Simulation summary

GGA-PBEsol run on B4NP2As (No. 38) finished: lowest optical phonon at the zone centre (negative if imaginary) = 168.8 cm⁻¹